Calculated properties

[r²SCAN + T-matrix and Boltzmann transport] ZnTe in F-43m, Sb on Te's site, charge -1, no free-carrier scattering, 1e20 defects/cm³ (remark: this method missed its lab check on dopants that give free carriers; the defect's scattering is probably a little low; the change in the bonds probably reaches beyond the atoms calculated): loss of lattice thermal conductivity (LTC) at 300 K = 4.5 %, defect-induced thermal resistivity at 300 K = 2.6 m K/kW
[r²SCAN + T-matrix and Boltzmann transport] B4 ZnO, Mn_Zn, neutral defect with 5 unpaired electrons, concentration 1 × 10²⁰ cm⁻³, directionally averaged (remark: this method missed its lab check; leaves out scattering by the defect's spin or reorientation): loss of lattice thermal conductivity (LTC) at 300 K = 4.9 %, defect-induced thermal resistivity at 300 K = 1.1 m K/kW
[r²SCAN + T-matrix and Boltzmann transport] zinc-blende ZnSe, As_Se, net charge -1 per defect, number density 1 x 10^20/cm^3, scattering by free charge carriers excluded (remark: this method missed its lab check on dopants that give free carriers; the defect's scattering is probably a little low; the change in the bonds probably reaches beyond the atoms calculated): loss of lattice thermal conductivity (LTC) at 300 K = 5.5 %, defect-induced thermal resistivity at 300 K = 3.2 m K/kW
[PBEsol (partly with r²SCAN force constants) + T-matrix and Boltzmann transport] monoclinic HfO2 in P21/c, Fe_i, defect conc. 1E20/cm3, q = +2, 2 unpaired e⁻, directional avg., excl. free-carrier scattering (remark: the same calculation in r2SCAN missed its lab check on dopants that give free carriers; the defect's scattering is probably a little low; leaves out scattering by the defect's spin or reorientation; the host's anharmonic force constants fit less well than usual; sensitive to a small gap between the defect's levels): loss of lattice thermal conductivity (LTC) at 300 K = 17 %, defect-induced thermal resistivity at 300 K = 16 m K/kW
[PBEsol (partly with r²SCAN force constants) + T-matrix and Boltzmann transport] alpha-Al2O3 in R-3c, interstitial P, charge -1, no free-carrier scattering, 1e20 defects/cm³, averaged over directions (remark: the same calculation in r2SCAN missed its lab check on dopants that give free carriers; the defect's scattering is probably a little low): loss of lattice thermal conductivity (LTC) at 300 K = 36 %, defect-induced thermal resistivity at 300 K = 16 m K/kW
[HSE06 (partly with r²SCAN force constants) + T-matrix and Boltzmann transport] beta-Ga2O3 in C2/m, K_Ga, octahedral Ga site, -2 charge state, free-carrier scattering neglected, defect concentration 1×10²⁰ cm⁻³, directionally averaged (remark: the same calculation in r2SCAN missed its lab check on dopants that give free carriers; the defect's scattering is probably a little low; probably a little high, from the phonon mesh): loss of lattice thermal conductivity (LTC) at 300 K = 19 %, defect-induced thermal resistivity at 300 K = 15 m K/kW
[r²SCAN + T-matrix and Boltzmann transport] 4H-SiC in P63mc, Pd on Si's site, 4H polytype, hexagonal (h) Si site, charge +2, no free-carrier scattering, 1e20 defects/cm³, averaged over directions (remark: this method missed its lab check on dopants that give free carriers; the defect's scattering is probably a little low): loss of lattice thermal conductivity (LTC) at 300 K = 62 %, defect-induced thermal resistivity at 300 K = 3.8 m K/kW
[PBEsol (partly with r²SCAN force constants) + T-matrix and Boltzmann transport] diamond cubic Si in Fd-3m, interstitial Co, charge +1, 2 unpaired electrons, no free-carrier scattering, 1e20 defects/cm³ (remark: the same calculation in r2SCAN missed its lab check on dopants that give free carriers; leaves out scattering by the defect's spin or reorientation; sensitive to a small gap between the defect's levels): loss of lattice thermal conductivity (LTC) at 300 K = 45 %, defect-induced thermal resistivity at 300 K = 6.1 m K/kW
[HSE06 (partly with r²SCAN force constants) + T-matrix and Boltzmann transport] beta-Si3N4, Sr_Si, q = -2, Sr relaxed into a vacancy–Sr_i-like complex, phonon–electron scattering omitted, n_def = 1 × 10^20 cm^-3, directional avg. (remark: the same calculation in r2SCAN missed its lab check on dopants that give free carriers; the defect's scattering is probably a little low; this method makes the pure crystal's conductivity far too high; a defect's relative effect may be much too large): loss of lattice thermal conductivity (LTC) at 300 K = 70 %
[HSE06 (partly with r²SCAN force constants) + T-matrix and Boltzmann transport] MgO in Fm-3m, Bi on Mg's site, charge +3, no free-carrier scattering, 1e20 defects/cm³ (remark: the same calculation in r2SCAN missed its lab check on dopants that give free carriers; the defect's scattering is probably a little low): loss of lattice thermal conductivity (LTC) at 300 K = 41 %, defect-induced thermal resistivity at 300 K = 12 m K/kW
[HSE06 (partly with r²SCAN force constants) + T-matrix and Boltzmann transport] wurtzite AlN in P63mc, W_Al, q = +2, S = 1/2, no electron-phonon scattering, defect density 1e20 cm⁻³, orientational average (remark: the same calculation in r2SCAN missed its lab check on dopants that give free carriers; the defect's scattering is probably a little low; leaves out scattering by the defect's spin or reorientation; from a small supercell, whose images affect the defect strongly; the force constants are rough): loss of lattice thermal conductivity (LTC) at 300 K = 73 %, defect-induced thermal resistivity at 300 K = 8.1 m K/kW
[HSE06 (partly with r²SCAN force constants) + T-matrix and Boltzmann transport] wurtzite InN, Zr_In, charge state +1, free-carrier scattering neglected, defect concentration 1 × 10²⁰ cm⁻³, directionally averaged (remark: the same calculation in r2SCAN missed its lab check on dopants that give free carriers; the defect's scattering is probably a little low): loss of lattice thermal conductivity (LTC) at 300 K = 31 %, defect-induced thermal resistivity at 300 K = 3.3 m K/kW
[PBEsol (partly with r²SCAN force constants) + T-matrix and Boltzmann transport] zinc-blende Ge0.5Si0.5, Rh_Ge, ordered structure, neutral charge state with 1 unpaired electron, defect concentration 1×10²⁰ cm⁻³ (remark: the same calculation in r2SCAN missed its lab check; leaves out scattering by the defect's spin or reorientation; rough, as its electronic state depends on the k-points; the real, disordered material conducts heat much less well): loss of lattice thermal conductivity (LTC) at 300 K = 71 %, defect-induced thermal resistivity at 300 K = 22 m K/kW
[r²SCAN + T-matrix and Boltzmann transport] zinc-blende InP in F-43m, W on In's site, neutral, 1 unpaired electron, 1e20 defects/cm³ (remark: this method missed its lab check; leaves out scattering by the defect's spin or reorientation; sensitive to a small gap between the defect's levels): loss of lattice thermal conductivity (LTC) at 300 K = 51 %, defect-induced thermal resistivity at 300 K = 16 m K/kW
[PBEsol (partly with r²SCAN force constants) + T-matrix and Boltzmann transport] c-In2O3, Fe_In, In site of S6 symmetry, q = +1, 4 unpaired e⁻, no free-carrier scattering, nd = 1×10²⁰ cm⁻³ (remark: the same calculation in r2SCAN missed its lab check on dopants that give free carriers; the defect's scattering is probably a little low; leaves out scattering by the defect's spin or reorientation; the change in the bonds probably reaches beyond the atoms calculated): loss of lattice thermal conductivity (LTC) at 300 K = 13 %, defect-induced thermal resistivity at 300 K = 12 m K/kW
[r²SCAN + T-matrix and Boltzmann transport] zinc-blende GaSb in F-43m, vacancy on Ga's site, charge -3, no free-carrier scattering, 1e20 defects/cm³ (remark: this method missed its lab check on dopants that give free carriers; the defect's scattering is probably a little low; a lower structure may have been missed; this charge state may not be the stable one): loss of lattice thermal conductivity (LTC) at 300 K = 66 %, defect-induced thermal resistivity at 300 K = 53 m K/kW